First-principles data

## B2 MoW, (1+1) SL
PET-OMAD-S (machine-learned potential) results
bulk modulus B0: 279 GPa

## Ba-La-Fe compound BaLa2Fe (#160)
WC results
remark: doubtful: it includes the strain energy of another functional's geometry
ΔEf: 0.23 eV per atom